{"compound": "AuBiSr", "space_group": "R3m, rhombohedral", "method": "TM", "remark": "doubtful: it includes the strain energy of another functional's geometry", "energy relative to the P-6m2 structure [meV/atom]": 5.74}
{"compound": "TaRhCo2", "space_group": "P4/mmm", "method": "LDA", "density of states within about 0.2 eV of the Fermi level [states/eV per atom]": 0.884, "mean Fermi velocity [10⁵ m/s]": 3.045}
{"compound": "In4NPAs2", "space_group": "P-4m2", "method": "GFN1-xTB (tight binding)", "volume [Å³ per atom]": 24.2}
{"compound": "ClGaS", "space_group": "Amm2, orthorhombic", "system": "-0.75% (001) biaxial strain", "method": "HSE06+D3", "calculated band gap [eV]": 3.93}